Computed values

Compound; Symmetry; System; Method; Remark; Result; experiment
Mg2NiO3; P-3m1; -; rigid-ion Morse (force field); without LO-TO splitting; ω_max(Γ) 713 1/cm; -
Ca2CuGeNi3Si; P3m1, no. 156; -; r2SCAN meta-GGA; -; bulk modulus 83 GPa; -
Be2F8Na2Sr; R-3m, no. 166; strained +2.4% in shear between [11-20] and [1-100]; DFT (PBEsol); -; shear component of the stress tensor 0.442 GPa; -
Hg5S7Sn2; C2/m, no. 12; at p = 2 GPa; mTASK; -; calculated bandgap energy 0.0 eV; -
As2TeZn; R3m, no. 160; -0.5% biaxial strain parallel to (0001); v2-sregTM; -; calculated Eg^dir 0.697 eV; -
PtSe3TeZr; Pm, no. 6; [001] axis strained uniaxially by -1.5%; r²SCAN+rVV10; -; "a-axis length 6.194 Å; cell length b 3.805 Å; unit cell dimension c 6.178 Å; calculated density 7.424 g/cm^3; average nearest-neighbour interatomic distance 2.585 Å; minimum first-shell distance around Pt 2.533 Å"; -
AuMo3; Pm-3n, no. 223; -; DFT-LDA; -; calculated bandgap energy 0.0 eV; -
Au3Ni4; C2/m, no. 12; fixed Rh3Ni4 cell; r2SCAN meta-GGA; -; magnetic moment 0.3 μ_B/atom; -
Br4C; C2/c, no. 15; at p = 8 GPa; HSE06+D3; -; cell volume per atom 21 Å³ per atom; -
MgMn4Se2Te3; I-4m2, no. 119; nonmagnetic calculation; r2SCAN meta-GGA; -; "a-axis length 3.978 Å; unit cell dimension c 28.92 Å; calculated density 5.695 g/cm^3; average nearest-neighbour interatomic distance 2.405 Å"; -
Si4Zr5; R-3m, no. 166; -; r2SCAN meta-GGA; -; "calculated density 5.168 g/cm^3; average nearest-neighbour interatomic distance 2.659 Å; a-axis length 3.961 Å; unit cell dimension c 40.32 Å; average distance from the Si site to its 6 nearest neighbors 2.693 Å"; Si4Zr5 (P41212): density = 5.682 g/cm³ (X-ray)
Nb3Se6W; R3, no. 146; -; DFT (PBEsol); doubtful: it relaxed to a cell whose proportions differ from the given one's by over 8%; density of states N(E) averaged over approximately EF ± 0.2 eV 0.657 states/eV per atom; -